Calculated properties

a-Ga-Zn-O (cation ratio Ga:Zn = 1:5), O atom (bonded to 4 Zn; 2.66 Å from the defect) at an O vacancy with one H 2.1 Å away (charge -1; as H on metal; the missing O was bonded to 1 Ga and 2 Zn; the metals nearest to the vacant site are Ga at 1.4 Å, Zn at 1.7 Å, Zn at 1.7 Å, Zn at 2.9 Å and Ga at 3.2 Å)
functional: HSE06 on r2SCAN geometries
remark: such values missed their lab check; a learned potential made the glass; metals trap two of the electrons, and in HSE06 such forms are almost never as stable as charge +1
nuclear quadrupole coupling constant C_Q of ¹⁷O: -1.87 MHz

a-Ga-Zn-O (cation ratio Ga:Zn = 5:1), O atom (bonded to 3 Ga; 3.45 Å from the defect) at an O vacancy holding one H (charge +1; as H on metal; the missing O was bonded to 3 Ga; nearest metals Ga at 1.9 Å, Ga at 2.0 Å, Ga at 2.3 Å, Ga at 3.4 Å and Ga at 3.4 Å)
functional: HSE06 on r2SCAN geometries
remark: such values missed their lab check; a learned potential made the glass
nuclear quadrupole coupling constant C_Q of ¹⁷O: 5.41 MHz

a-InGaZnO4 (cooling rate 3 K/ps), O atom (bonded to 1 In and 2 Ga; 2.98 Å from the defect) at an O vacancy with one H 2.1 Å away (charge -1; as H on metal; the missing O was bonded to 2 In, 1 Ga and 1 Zn; the metals nearest to the vacant site are In at 1.3 Å, In at 2.1 Å, Ga at 2.3 Å, Zn at 2.7 Å and Ga at 3.4 Å)
functional: HSE06 on r2SCAN geometries
remark: such values missed their lab check; a learned potential made the glass; metals trap two of the electrons, and in HSE06 such forms are almost never as stable as charge +1
nuclear quadrupole coupling constant C_Q of ¹⁷O: 4.02 MHz

amorphous In-Ga-Zn oxide (In:Ga:Zn = 1:1:4), O atom (bonded to 1 Ga and 2 Zn; 2.89 Å from the defect) at an O vacancy holding two H (charge +2; as one H on metal and a hydroxyl; the missing O was bonded to 1 In, 1 Ga and 2 Zn; nearest metals Ga at 1.9 Å, Zn at 2.0 Å, In at 2.6 Å, Ga at 3.3 Å and Zn at 3.5 Å)
functional: HSE06 on r2SCAN geometries
remark: such values missed their lab check; a learned potential made the glass; the structure isn't a minimum in HSE06
nuclear quadrupole coupling constant C_Q of ¹⁷O: 5.93 MHz